Crystal	Space group	Functional	Remark	Result
AlCuV2	P2_1/m	r²SCAN	-	single-crystal elastic constant C55 31.2 GPa; single-crystal elastic constant C15 30.9 GPa; single-crystal elastic constant C25 -13.7 GPa; single-crystal elastic constant C35 -0.8 GPa
FeMnTiSb	F-43m	r²SCAN	elastically unstable	single-crystal elastic constant C11 53.7 GPa; single-crystal elastic constant C44 58.1 GPa
CaLa2SnO	P4/mmm	r2SCAN+rVV10	-	single-crystal elastic constant C11 122 GPa; single-crystal elastic constant C12 34.2 GPa; single-crystal elastic constant C13 52.8 GPa; single-crystal elastic constant C33 108 GPa; single-crystal elastic constant C44 47.6 GPa; single-crystal elastic constant C66 19.4 GPa
La4IrPt2	C2/m	r²SCAN	-	single-crystal elastic constant C11 52.3 GPa